First-principles data

compound  symmetry  method  E_f [eV/atom]
rhombohedral CoNiO3  R-3  r2SCAN meta-GGA  -1.21